Calculated properties

Q: What does MS-B86bl give for Ca3FeCu2O6 [C2/m]?
A: The mean density of states in a window of roughly ±0.4 eV centred on E_F is 0.145 states/eV per atom, the degree of spin polarisation around E_F is -19.47 % and the maximum spin magnetic moment on a single atom is 2.793 μ_B.

Q: What does rVV10 give for Re4S5Se3 [P3m1]?
A: The mean density of states in a window of roughly ±0.4 eV centred on E_F is 0.951 states/eV per atom.

Task: estimate the SCAN+rVV10 result for Pb2GeSiTe8 [C2/m].
Answer: mean density of states in a window of roughly ±0.4 eV centred on E_F 0.334 states/eV per atom

Q: What does AM05 give for MnRhSb [F-43m]?
A: The mean density of states in a window of roughly ±0.4 eV centred on E_F is 0.665 states/eV per atom, the degree of spin polarisation around E_F is 11.76 % and the maximum spin magnetic moment on a single atom is 3.535 μ_B.

Q: What does PBEsol give for NbAu5 [P2/m]?
A: The mean density of states in a window of roughly ±0.4 eV centred on E_F is 0.781 states/eV per atom.

Task: estimate the WC result for Mo2WRu3Ni6 [C2/m] (ε_biax = -3.6% in the (001) plane).
Answer: mean density of states in a window of roughly ±0.4 eV centred on E_F 0.861 states/eV per atom

Task: estimate the optPBE-vdW result for Ba2Br5 [Ibam] (-2.25% biaxial strain in the (001) plane).
Answer: mean density of states in a window of roughly ±0.4 eV centred on E_F 0.291 states/eV per atom, strain energy E_s 6.301 meV atom⁻¹ and mean biaxial stress (tension positive) -1.342 GPa

Task: estimate the LAK result for Ti2PtRuSi2 [Pmn21].
Answer: mean density of states in a window of roughly ±0.4 eV centred on E_F 0.609 states/eV per atom

Task: estimate the HSE12 result for Y3Zr3SbAs5 [Cm].
Answer: mean density of states in a window of roughly ±0.4 eV centred on E_F 0.338 states/eV per atom and ΔH_mix relative to YZrSb2 (R-3m) and YZrAs2 (R-3m) 16.02 meV atom⁻¹

Q: What does optB86b-vdW+SOC give for Ni3O4 [Cmmm] (remark: not the ground state; doubtful)?
A: The mean density of states in a window of roughly ±0.4 eV centred on E_F is 0.820 states/eV per atom.

Task: estimate the optB88-vdW result for LaSc5N6 [P-3m1].
Answer: mean density of states in a window of roughly ±0.4 eV centred on E_F 0.079 states/eV per atom

Q: What does vdW-DF3-opt1 give for Y6Ru4AgAu [I4/mmm]?
A: The mean density of states in a window of roughly ±0.4 eV centred on E_F is 0.514 states/eV per atom.